Computed values

crystal; space group; case; method; remark; result
O8 V2 W1; Cmm2; +0.5% biaxial strain parallel to (001); r²SCAN; -; "maximum first-shell V–neighbour separation r_max 2.003 angstrom; strain component in the direction normal to (001) -0.543 %"
PbB2ZrO6; R-3; at 12 GPa; HSE06; -; volume 11.3 Å³ per atom
VPd2Ge; I4/mmm; -; PBEsol; not the ground state; "crystal density 9.871 g/cm^3; nearest-neighbor distance averaged over all atoms 2.706 angstrom; length of lattice vector a 3.827 angstrom; lattice constant c 7.728 angstrom; mean bond length between the Pd site and its 12 nearest neighbours 2.715 angstrom"
Cd1 Cu4 Hg1 Se4 Sn2 Te4; Amm2; -; PET-OMat-S (machine-learned potential); -; "G_VRH 18.50 GPa; Hill-averaged Young's modulus 49.09 GPa; ν_VRH 0.327; aggregate compressional wave velocity V_P 3.464 km s⁻¹; transverse wave speed c_T in a polycrystalline solid 1.755 km s⁻¹; Debye temperature derived from elastic moduli 192.5 K"
Ir2 Ni1 Sn1; P4/mmm; -; SevenNet-0 (machine-learned potential); -; E_f -0.03 eV atom⁻¹
Hf1 Ni2 Pd1 Si4; Pm; +1.2% axial strain in the [001] direction; PET-OMat-S (machine-learned potential); -; volume 14.0 Å³ per atom
Cd5ZnS5Te; P3m1; -; MACE-MPA-0 (machine-learned potential); -; E_f -0.60 eV atom⁻¹
Ti5 Tl2 Zn1; I4/mmm; -; r²SCAN; -; D(E) averaged from about 0.2 eV below to about 0.2 eV above E_F 1.002 states/eV per atom
C6H3Cl2NO2; P2_1/m; -; PET-OMat-S+D3(BJ) (machine-learned potential); without LO-TO splitting; highest phonon wavenumber at q = 0 (without LO–TO splitting) 3180 cm-1
Y3Si2C2; I4/mmm; -; LDA; -; volume 17.0 Å³ per atom
Ca2 Ge2 Ni3 P2 Pd1; C2; -; PET-OMat-S (machine-learned potential); -; frequency of the lowest Γ-point optical mode (negative values denote imaginary frequencies) 79.04 cm-1
bismuth oxytelluride; I4/mmm; -; PBEsol; -; D(E) averaged from about 0.2 eV below to about 0.2 eV above E_F 0.058 states/eV per atom
Hf2 N1 Zr1; Cmmm; -; SCAN; -; volume 17.3 Å³ per atom
Se3 Sn4 Te1; -; nanosheet, +2.25% in-plane biaxial strain; PBEsol; -; "elastic strain energy 8.627 meV per atom; avg. in-plane σ_2D (tension > 0) 1.249 N/m"
LuAu2O4; I41/a; -; vdW-DF-cx; doubtful: it includes the strain energy of another functional's geometry; E_f -1.44 eV atom⁻¹
Ag9Cu3Sn4; Pm; -4.5% biaxial strain in the (010) plane; r²SCAN; doubtful; elastic strain energy 33.52 meV per atom
I1 O6 Sr1 Tl1; P312; -2% axial strain in the [1-100] direction; PET-OMAD-S+D3(BJ) (machine-learned potential); -; volume 15.1 Å³ per atom
mercurous fluoride; I4/mmm; P = 1.5 GPa; rev-vdW-DF2; without LO-TO splitting; highest phonon wavenumber at q = 0 (without LO–TO splitting) 328 cm-1
Cl; Pbca; -; rVV10; -; directionally averaged hole effective mass (harmonic mean) 1.996 m₀
InAsS4; I-4; -; LDA; -; E_f -0.28 eV atom⁻¹
titanium trisulfide; P2_1/m; +5.4% shear deformation between [100] and [010]; HSE06+D3; -; "nearest-neighbor distance averaged over all atoms 2.226 angstrom; minimum first-shell coordination distance d_min of Ti 2.438 angstrom; maximum first-shell Ti–neighbour separation r_max 2.633 angstrom"
In1 La1 Zn1; P6_3mc; -; LDA; -; D(E) averaged from about 0.2 eV below to about 0.2 eV above E_F 0.176 states/eV per atom
Cs2 Cu2 Sn1 Te4; C222; -; PBEsol; -; volume 32.8 Å³ per atom
Ta7 Ti1; P4/mmm; -1% axial strain in the [001] direction; PBEsol; -; volume 17.5 Å³ per atom
Fe2Pt3Ni2; Cm; -3% biaxial strain in the (010) plane; LDA; -; calculated VBM–CBM gap 0.00 eV
C16H48Ge4Tl2P2; P-1; -; BLYP+D3(BJ); -; electron effective mass m* 0.58 m₀
Cd1 Mg2 Se4 Sn1; C2; -; SevenNet-l3i5 (machine-learned potential); -; "transverse wave speed c_T in a polycrystalline solid 2.235 km s⁻¹; Debye temperature derived from elastic moduli 259.6 K"
Bi2 O6 Pb1; P-31m; -; PBEsol; without LO-TO splitting; highest phonon wavenumber at q = 0 (without LO–TO splitting) 534 cm-1
In1 Y4 Zn3; R-3m; -1% biaxial strain parallel to (11-20); PBEsol; -; "D(E) averaged from about 0.2 eV below to about 0.2 eV above E_F 0.960 states/eV per atom; elastic strain energy 2.278 meV per atom; ⟨σ_∥⟩ (tension positive) -1.414 GPa"
Cu2 Fe1 Ge1 Se4; Pmn2_1; -; PBEsol+DMFT; not the ground state; "largest paramagnetic-state d-shell local moment at long times 3.831 μ_B; largest instantaneous d-electron local moment 3.874 μ_B"
K1 Sb1 Sr1; P4/nmm; -; HSE06; -; "length of lattice vector a 5.627 angstrom; lattice constant c 8.404 angstrom; crystal density 3.101 g/cm^3; nearest-neighbor distance averaged over all atoms 3.369 angstrom"
Fe1 O6 Pb1 Sr2; I4/m; -; HSE06; not the ground state; magnetization M 0.40 μB/atom